DFT results

Task: estimate the r²SCAN result for CuInSn(110) [F4̄3m] (17.8 Å thick layer).
Answer: average distance from each atom to its closest neighbor 2.706 angstrom, film thickness measured between the outermost atomic centers 15.93 angstrom and shortest interatomic distance d_min 2.613 angstrom